First-principles data

AsGa (space group F-43m), Mg substituting for Ga at the (111) coherent twin boundary, rotation twin, charge state -1, relative to the same bulk site on the lower-energy side of the polar boundary; r²SCAN (VASP) (remark: not checked against measurements; uncertain by about 0.005 eV from the potential step across the fault); relative defect energy ΔE at a hexagonal (h) site 1.2 Å from the fault mid-plane towards the anion-polar face: -0.024 eV; segregation energy in a cubic-stacked layer 2.0 Å from the fault centre towards the cation face: -0.014 eV; relative energy of the site in a cubic-stacked layer 4.5 Å from the fault centre towards the anion-terminated face: -0.002 eV; segregation energy in a cubic-stacked layer 5.3 Å from the fault centre towards the cation face: 0.002 eV
clean RuAl(110) surface, surface Al atom (bonded to 6 Ru and 2 Al, and to F of the adsorbate; 0.1 Å above the adsorbate-free surface's top heavy atom) beside reacted SF6 (split into F3S (on Ru), 2 × F (on Al and Ru) and F (on Al)), surface coverage 1.00 nm⁻²; r²SCAN ΔSCF on r²SCAN+rVV10 geometries (remark: its lab check passed, but had no case like this; other products may be lower); Al 2p3/2 relative binding energy (substrate line set to zero): 0.64 eV; initial-state component of the Al 2p3/2 binding energy shift with respect to the substrate line: 0.75 eV; core-hole screening contribution to the Al 2p3/2 BE shift relative to the substrate signal: -0.11 eV
the reaction SiBr3N(CH3)2* → SiBr2N(CH3)2* + Br* on Si-terminated C49-TiSi2(021) (axes a < c < b); rev-vdW-DF2 (remark: this method missed its lab check); activation energy from the adsorbed reactant: 0.31 eV; transition-state energy referenced to the vapour-phase reactant: -0.44 eV
CF4 adsorbed on bare Ge(100), with buckled dimers (p(2×2)), coverage 0.78 per nm², intact; rev-vdW-DF2//r²SCAN+rVV10 (remark: the same calculation in r2SCAN+rVV10 missed its lab check); adsorption energy E_ads (negative = exothermic): -0.15 eV
elementary step Al(C2H5)2* + CuI* → Al(C2H5)2I* + Cu* on Al-terminated θ-CuAl2(001); harmonic transition-state theory on r²SCAN+rVV10//rev-vdW-DF2 (remark: the same calculation in rev-vdW-DF2 missed its lab check on barriers; the surface itself rearranges); 300 °C reverse rate constant per site at unit coverages, log10(k/s⁻¹): 5.3
the gas-phase dissociation GeH2(NMe2)2 → GeH(NMe2)2 + H; B2GP-PLYP-D3(BJ)//ωB97X-D3(BJ) (remark: not checked against measurements); bond dissociation energy at 0 K: 3.35 eV
wurtzite AlN containing 8.33 at.% lutetium relative to total cations, film orientation (0001), -1% biaxial strain, single quasi-random Al44Lu4N48 supercell, lowest unconstrained path located for switching 48 formula units; DFT-LDA (remark: not checked against measurements); energy barrier for polarization reversal: 83.6 meV per formula unit
Si:HfO2, tetragonal P42/nmc, 6.25% cation-site substitution, dopants ordered into adjacent cation planes in turn perpendicular to the polar-phase c axis, Hf30Si2O64 periodic cell, no epitaxial constraint, relaxed lattice; r2SCAN meta-GGA (remark: the same calculation in r2SCAN+rVV10 missed its lab check; the tetragonal cell is distorted, and is tetragonal only on average); energy difference from the polar Pca2_1 phase, E − E(Pca2_1): -12.0 meV per formula unit
fragmentation Ta(HF)NF3(a) → TaNF3(a) + HF(a) on (10-11)-oriented ε-TaN with nitrogen termination; optB88-vdW//rev-vdW-DF2 (remark: the same calculation in rev-vdW-DF2 missed its lab check; freeing the products takes more than this barrier; only an estimate, as no saddle converged; a reactant or product has no intact minimum; further bonds break past the saddle); activation energy from the adsorbed reactant: 0.02 eV
CoSi2 (space group Fm-3m), self-supporting film (orientation (110), thickness 0.75 nm), 4 atomic planes, ordered array of 5 N adatoms per nm² on the upper surface, at 300 K, current flow in the [1-10] direction; r2SCAN meta-GGA (remark: not checked against measurements); ballistic conductance per width G/W at -0.2 eV relative to the Fermi level: 5.32 G₀/nm; ballistic conductance per width G/W at -0.1 eV relative to the Fermi level: 5.42 G₀/nm; ballistic conductance per width G/W at +0.1 eV relative to the Fermi level: 6.01 G₀/nm; ballistic conductance per width G/W at +0.2 eV relative to the Fermi level: 5.07 G₀/nm
hydroxylated α-cristobalite SiO2(101) (single silanols, 4.9 OH/nm²), N atom (in C12H31MoN4; bonded to 2 C and Mo; N-C 1.45 Å, N-Mo 1.97 Å) of the adsorbed product of the step O-H* + Mo(NtBu)2(NMe2)2 → O-Mo(NtBu)(NHtBu)(NMe2)2*, surface coverage 0.61 nm⁻²; r²SCAN ΔSCF on r²SCAN+rVV10 geometries (remark: its lab check passed, but had no case like this; the product may have lower forms); nitrogen 1s ionisation energy referred to the adsorbate-free surface's vacuum level after calibration against a single measured line: 403.39 eV
layer of adsorbed NH2 on the Al-terminated γ-TiAl(110) slab, in-plane cell area 1.37 nm²; RPBE//rev-vdW-DF2 (remark: not checked against measurements; the surface itself rearranges); adlayer formation energy per adsorbate at 5.8/nm², with gaseous NH3 and H2 as reference states: -0.41 eV; adlayer formation energy per adsorbate at 8.8/nm², with gaseous NH3 and H2 as reference states: -0.29 eV
the aqueous cleavage of the Si-O bond of Si(OH)2(O⁻)-OSiH3 (a cluster model of SiO2 in an alkali) by HF, 3 further explicit waters, etchant at 1 mol/L, associative path; ωB97M-V/SMD//B3LYP-D4 (remark: this method missed its lab check; the change with temperature is unreliable); effective activation Gibbs energy at 80 °C (maximum rise above the lowest preceding minimum, reactants included): 44.0 kJ/mol; log10 of the Eyring rate constant per bond (s⁻¹) at 80 °C and 1 M etchant: 6.4
amorphous In-Zn oxide (In:Zn = 5:1), In atom (with a share of the trapped electrons; neighbours O at 2.14, 2.16, 2.20 and 2.34 Å; nearest metal In at 3.08 Å; 3.84 Å from the defect) at interstitial H (charge -1; as a hydroxyl; nearest metals In at 2.7 Å, In at 2.8 Å, In at 2.8 Å, In at 2.8 Å and In at 2.9 Å); HSE06 ΔSCF on r²SCAN geometries (remark: not checked against measurements; a learned potential made the glass; metals trap two of the electrons, and in HSE06 such forms are almost never as stable as charge +1; includes a lasting rearrangement of the glass; without the cell's charged background, about 0.2 eV higher per unit of positive charge); EB(In 3d) − ⟨EB(In 3d, defect-free film)⟩: -0.21 eV
NH⁻ + CH channel of dissociative attachment to HCNH in the gas phase, parent molecule: iminomethyl radical; B2GP-PLYP-D3(BJ)//ωB97X-D3(BJ) (remark: not checked against measurements); thermochemical threshold at 0 K: 6.72 eV
gaseous Ni(CO)2(PMe3), name: dicarbonyl(trimethylphosphine)nickel; ωB97M-V//ωB97X-D3(BJ); Ni 3d character of the orbital vacated on vertical ionization: 86 %; Ni 4s character of the orbital vacated on vertical ionization: 5 %; √⟨r²⟩ of the orbital emptied upon vertical ionization: 1.0 angstrom
amorphous In-Ga-Zn oxide (In:Ga:Zn = 1:1:2), O atom (neighbours Ga at 1.85 Å (which has 4 O), Ga at 1.86 Å (3 O), In at 2.13 Å (6 O); 2.84 Å from the defect) at an O vacancy (charge +1; the missing O was bonded to 1 Ga and 3 Zn; nearest metals Ga at 1.6 Å, Zn at 2.0 Å, Zn at 2.1 Å, Zn at 2.3 Å and Zn at 3.3 Å); LAK on r²SCAN geometries (remark: not checked against measurements; a learned potential made the glass; this form is never the stable one in HSE06); ¹⁷O isotropic hfcc: -36.9 MHz; ¹⁷O hyperfine principal value (smallest in magnitude): -27.6 MHz; ¹⁷O hyperfine coupling Ayy (intermediate-magnitude principal value): -27.7 MHz; largest-magnitude principal value of the ¹⁷O hyperfine tensor: -55.4 MHz
ferroelectric o-phase (Pca21) Hf0.5Zr0.5O2 (111) layer between two grounded Ru (0001) contacts, 6 cation planes thick, ordered alloy, hcp Ru strained to fit the film, abrupt single-domain model, polarization counted from cubic fluorite, with 1/2 H added for each outermost cation at its top interface, polarized away from the top interface, planes counted from the interface that the polarization points away from; r²SCAN+rVV10 (remark: not checked against measurements); layer-projected DOS at the Fermi energy, cation layer 1: 0.017 per eV per cation; layer-projected DOS at the Fermi energy, cation layer 2: 0.00095 per eV per cation; layer-projected DOS at the Fermi energy, cation layer 3: 6.8e-05 per eV per cation; layer-projected DOS at the Fermi energy, cation layer 4: 0.00031 per eV per cation; layer-projected DOS at the Fermi energy, cation layer 5: 0.0060 per eV per cation; layer-projected DOS at the Fermi energy, cation layer 6: 0.12 per eV per cation
Ti(0001) with its terrace covered by 5.1 Cl per nm², etch step *TiCl + *Cl → TiCl2(g) (the Ti is an adatom, and takes Cl from the terrace), surface area of 1.19 nm² per cell; r²SCAN+rVV10 (remark: not checked against measurements; r2SCAN+rVV10's magnetism here may be an artefact; the open-shell product is less sure; the saddle may be that of another motion); overall activation energy with desorption included, taken as the largest climb from any state to a later one: 4.61 eV
polar orthorhombic (Pca21) Hf0.5Zr0.5O2 with Ca on 3.12% of the cation sites and compensating vacancies on 1.56% of the O sites, (001) film, +1% biaxial strain, Zr16Hf15CaO63 SQS cell, homogeneous polarization switching with polar and spacer layers interchanged; r²SCAN+rVV10; volume per cation at the transition state: 34.50 Å3; calculated VBM–CBM gap (at the transition state): 3.97 eV
low-density a-InGaZnO4 (ρ = 4.75 g/cm³), O atom (bonded to 1 In, 1 Ga and 2 Zn; 3.76 Å from the defect) at interstitial H (charge -1; as H on metal; nearest metals Ga at 1.6 Å, Ga at 3.3 Å, Zn at 3.5 Å, Zn at 3.5 Å and Ga at 3.6 Å); HSE06 on r²SCAN geometries (remark: such values missed their lab check; a learned potential made the glass; usually not the lowest form at this charge; includes a lasting rearrangement of the glass); ¹⁷O quadrupolar coupling constant C_Q: 2.33 MHz
a-InGaZnO (In:Ga:Zn = 3:1:2), In atom (bonded to 6 O; 3.40 Å from the defect) at an O vacancy (charge 0; the missing O was bonded to 2 In and 1 Ga; nearest metals In at 1.5 Å, In at 1.6 Å, Ga at 2.9 Å, Ga at 3.1 Å and In at 3.4 Å); HSE06 on r²SCAN geometries (remark: such values missed their lab check, which had only other elements; a learned potential made the glass; it may ionize in a larger cell; includes a lasting rearrangement of the glass); ¹¹⁵In C_Q: 239 MHz
cuprite Cu2O, Al-on-Cu substitution; HSE06 hybrid DFT; no-phonon line energy for hole trapping by the defect in charge state 0: 1.17 eV; relaxation energy for hole capture in charge state 0: 0.15 eV; average phonon energy for hole capture in charge state 0: 55 meV; classical nonradiative hole-trapping barrier (defect charge 0 before capture): 1.67 eV; PL peak position for radiative hole capture by the 0 charge state: 1.02 eV; PL band width W(300 K) for hole capture by the 0 state: 0.24 eV
the aqueous half-reaction [CeF(H2O)7]³⁺ + e⁻ ⇌ [CeF(H2O)7]²⁺; ωB97M-V/SMD//B3LYP-D4 with no outer waters and a literature proton hydration energy (remark: this method missed its lab check; the method's mean absolute error on like measurements is 0.49 V); E⁰ vs. standard hydrogen electrode: 2.32 V